We ran DFT-r2SCAN on the (100) surface of HfPt2Cu in I4/mmm (4.0 Å film) and found that its surface energy γ is 2.2 J m⁻².
When Pt replacing vanadium (Pt_V) in V-Co compound VCo3 in Pm-3m (1 out of 8) is calculated with DFT-r2SCAN, the electronic density of states near the Fermi level (within about 0.4 eV) is 1.043 states/eV per atom.